C_i in the asymmetric Σ23 (40.5°) (5 -14 3)/(-5 -13 6) GB, bcc Mo, 82 sites prescreened with a machine-learned potential, this one at rank 3 from the most stable, 0.66 solute atoms per square nanometre by PBEsol (remark: not checked against measurements) → energy change on moving the solute from its most stable site in bulk Mo to this site (negative if bound) -2.26 eV